Computed values

At the LAK on r²SCAN geometries level, a Zn atom (bonded to 4 O; 2.44 Å from the defect) at interstitial H (charge -1; as a hydroxyl; nearest metals Zn at 2.4 Å, Ga at 2.5 Å, Ga at 2.7 Å, Zn at 2.9 Å and Zn at 2.9 Å) in InGaZnO4 in the amorphous phase (remark: such values missed their lab check; a learned potential made the glass; it may ionize in a larger cell; metals trap two of the electrons, and in HSE06 such forms are almost never as stable as charge +1) shows a C_Q(⁶⁷Zn) of 14.4 MHz.

At the LAK on r²SCAN geometries level, a Zn atom (bonded to 4 O; 2.84 Å from the defect) at an O vacancy holding two H (charge +2; as one H on metal and a hydroxyl; the missing O was bonded to 3 In and 1 Zn; nearest metals Zn at 2.1 Å, In at 2.1 Å, In at 2.2 Å, In at 2.7 Å and Zn at 2.8 Å) in amorphous In-Zn-O with In:Zn = 1:3 (remark: such values missed their lab check; a learned potential made the glass; the sign means little, as η is near 1) shows a C_Q(⁶⁷Zn) of 16.7 MHz.

According to LAK on r²SCAN geometries, a Zn atom (bonded to 4 O and 1 H; to 4 O without the defect; 2.01 Å from the defect) at interstitial H (charge -1; as H on metal; nearest metals Zn at 1.6 Å, Zn at 2.0 Å, Ga at 2.5 Å, In at 3.2 Å and In at 3.2 Å) in a-InGaZnO (In:Ga:Zn = 4:2:3) (remark: such values missed their lab check; a learned potential made the glass; usually not the lowest form at this charge) has a C_Q(⁶⁷Zn) of 11.5 MHz.

At the r2SCAN level, a Zn atom (bonded to 4 O; 3.80 Å from the defect) at interstitial H (charge -1; as H on metal; nearest metals Zn at 1.7 Å, Zn at 1.8 Å, In at 2.1 Å, Zn at 3.1 Å and Zn at 3.7 Å) in amorphous In-Zn-O with In:Zn = 1:2 (remark: such values missed their lab check; a learned potential made the glass; usually not the lowest form at this charge; the sign means little, as η is near 1) shows a C_Q(⁶⁷Zn) of 17.1 MHz and an asymmetry parameter of the nuclear quadrupole interaction of 0.93.

At the r2SCAN level, a Zn atom (bonded to 3 O; to 4 O without the defect; 1.66 Å from the defect) at an O vacancy (charge 0; the missing O was bonded to 4 Zn; nearest metals Zn at 1.6 Å, Zn at 1.7 Å, Zn at 1.8 Å, Zn at 1.9 Å and Zn at 2.7 Å) in a-InGaZnO (In:Ga:Zn = 1:3:6) (remark: such values missed their lab check; a learned potential made the glass) shows a C_Q(⁶⁷Zn) of -19.9 MHz and an asymmetry parameter of the nuclear quadrupole interaction of 0.84.

According to LAK on r²SCAN geometries, a Zn atom (bonded to 3 O; to 4 O without the defect; 1.60 Å from the defect) at an O vacancy holding one H (charge -1; as H on metal; the missing O was bonded to 2 In and 2 Zn; nearest metals Zn at 1.6 Å, In at 1.9 Å, Zn at 2.3 Å, In at 2.8 Å and Zn at 3.5 Å) in a-InGaZnO (In:Ga:Zn = 1:1:2) (remark: such values missed their lab check; a learned potential made the glass; metals trap two of the electrons, and in HSE06 such forms are almost never as stable as charge +1) has a C_Q(⁶⁷Zn) of -13.6 MHz.

At the r2SCAN level, a Zn atom (bonded to 4 O; 3.95 Å from the defect) at interstitial H (charge +1; as a hydroxyl; nearest metals Zn at 2.5 Å, Zn at 2.6 Å, In at 2.8 Å, Zn at 2.9 Å and Zn at 3.0 Å) in a-InGaZnO (In:Ga:Zn = 2:1:2) (remark: such values missed their lab check; a learned potential made the glass) shows a C_Q(⁶⁷Zn) of 21.5 MHz and an asymmetry parameter of the nuclear quadrupole interaction of 0.42.

According to r2SCAN, a Zn atom (bonded to 5 O; 3.75 Å from the defect) at interstitial H (charge -1; as a hydroxyl; nearest metals In at 2.4 Å, In at 2.5 Å, Ga at 2.6 Å, Zn at 2.7 Å and Zn at 2.8 Å) in a-InGaZnO (In:Ga:Zn = 3:1:2) (remark: such values missed their lab check; a learned potential made the glass; metals trap two of the electrons, and in HSE06 such forms are almost never as stable as charge +1; the sign means little, as η is near 1) has a C_Q(⁶⁷Zn) of 6.3 MHz and an asymmetry parameter of the nuclear quadrupole interaction of 0.95.

At the LAK on r²SCAN geometries level, a Zn atom (bonded to 4 O; 3.71 Å from the defect) at interstitial H (charge +1; as a hydroxyl; nearest metals Ga at 2.3 Å, Zn at 2.6 Å, Ga at 2.7 Å, Zn at 2.9 Å and Zn at 3.1 Å) in amorphous Ga-Zn oxide (Ga:Zn = 1:5) (remark: such values missed their lab check; a learned potential made the glass) shows a C_Q(⁶⁷Zn) of 14.7 MHz.

At the r2SCAN level, a Zn atom (bonded to 4 O at 1.89 to 2.07 Å) (the lower in coupling of 2 such) in a-InGaZnO (In:Ga:Zn = 2:1:1) (defect-free, melt-quenched sample 7) (remark: such values missed their lab check; a learned potential made the glass) shows a C_Q(⁶⁷Zn) of 23.1 MHz and an asymmetry parameter of the nuclear quadrupole interaction of 0.55.

At the LAK on r²SCAN geometries level, a Zn atom (bonded to 4 O; 2.89 Å from the defect) at interstitial H (charge +1; as a hydroxyl; nearest metals Zn at 2.3 Å, Zn at 2.4 Å, Zn at 2.4 Å, Zn at 2.5 Å and Zn at 2.9 Å) in amorphous In-Zn-O with In:Zn = 1:5 (remark: such values missed their lab check; a learned potential made the glass; includes a lasting rearrangement of the glass) shows a C_Q(⁶⁷Zn) of -15.0 MHz.

At the LAK on r²SCAN geometries level, a Zn atom (bonded to 4 O; 3.90 Å from the defect) at an O vacancy holding one H (charge +1; as H on metal; the missing O was bonded to 1 In and 2 Ga; nearest metals Ga at 1.9 Å, Ga at 1.9 Å, In at 2.7 Å, Zn at 3.4 Å and In at 3.5 Å) in a-InGaZnO (In:Ga:Zn = 1:3:2) (remark: such values missed their lab check; a learned potential made the glass) shows a C_Q(⁶⁷Zn) of -20.5 MHz.